Calculated properties

crystal; symmetry; theory; result
triclinic Hf2 N2 O1; P1, #1; hybrid DFT (HSE06); "calculated least direct gap 3.20 eV; calculated band gap with spin-orbit coupling 3.16 eV; calculated least direct gap with spin-orbit coupling 3.20 eV"
orthorhombic Cr3 Cs1 O8; Pnma, #62; hybrid DFT (HSE06); calculated least direct gap 3.11 eV